Computed values

Formula; Space group; Case; Functional; (110) out-of-plane strain [%]
BaAuIn3; I4mm; +1% biaxial strain in the (110) plane; r²SCAN; -0.921
Ti3Pd5; P4/mmm; -0.8% biaxial strain in the (110) plane; r²SCAN; 0.637
chalcopyrite zinc germanium arsenide; -; +1.2% biaxial strain in the (110) plane; r²SCAN; -0.615
BaMgAsBr; P4/nmm; +2% biaxial strain in the (110) plane; r²SCAN; -0.975
Ag8Al; I4/mmm; +1.5% biaxial strain in the (110) plane; r²SCAN; -2.098
Li2LaAlO4; I-42m; +2.4% biaxial strain in the (110) plane; r²SCAN; -2.078
Ag4TiTe4; I-42m; -4.5% biaxial strain in the (110) plane; r²SCAN; 4.306
TiGeO4; I-4m2; -1.2% biaxial strain in the (110) plane; r²SCAN; 1.244
Pb2CdSnTe4; P4mm; -0.8% biaxial strain in the (110) plane; r²SCAN; 0.165
chalcopyrite silver aluminum telluride; -; -1.6% biaxial strain in the (110) plane; r²SCAN; 1.512
La5Ag; P4/mmm; +1% biaxial strain in the (110) plane; r²SCAN; -1.059
Si7C; P-4m2; -1.6% biaxial strain in the (110) plane; r²SCAN; 1.149
zircon-type ZrSiO4; -; +4.5% biaxial strain in the (110) plane; r²SCAN; -5.242
AgBiOSe; P4/nmm; +3% biaxial strain in the (110) plane; HSE; -1.742
Fe5Al4Si; P4/mmm; +3% biaxial strain in the (110) plane; GGA-PBEsol; -1.796
Mg2CdZnSe4; P-4m2; +1% biaxial strain in the (110) plane; r²SCAN; -1.372
Al3PAs2; I-4m2; -0.8% biaxial strain in the (110) plane; r²SCAN; 0.760
alpha-cristobalite silica; -; +1% biaxial strain in the (110) plane; HSE; 0.111
AgCu2SbTe4; I-42m; +1.5% biaxial strain in the (110) plane; r²SCAN; -1.251
CdZn3Se4; P-4m2; -0.75% biaxial strain in the (110) plane; HSE; 0.908
infinite-layer CaCuO2; -; -1.6% biaxial strain in the (110) plane; r²SCAN; 0.665
Hf8Rh2AgAu; I4/mmm; -3% biaxial strain in the (110) plane; r²SCAN; 3.047
FePtNi; I4mm; +2.4% biaxial strain in the (110) plane; r²SCAN; -3.054
GaAl2N3; P4/nmm; -2.4% biaxial strain in the (110) plane; r²SCAN; 2.200
alpha-PbO; P4/nmm; +1.5% biaxial strain in the (110) plane; r2SCAN+rVV10; -0.283
Zr3Sc3Ru2Pd4; I4/mmm; -0.8% biaxial strain in the (110) plane; r²SCAN; 0.662
ScGaAlN3; I4mm; +1.5% biaxial strain in the (110) plane; HSE; -1.164
PtMn; P4/mmm; +0.75% biaxial strain in the (110) plane; r²SCAN; -0.761
NbIrCo2; P4/mmm; -1.6% biaxial strain in the (110) plane; r²SCAN; 1.051
SRO; I4/mcm; +1% biaxial strain in the (110) plane; r²SCAN; -0.621
cadmium germanium phosphide chalcopyrite; -; -1% biaxial strain in the (110) plane; HSE; 0.700
Sc3ZnAl2; P4/mmm; +3% biaxial strain in the (110) plane; r²SCAN; -1.159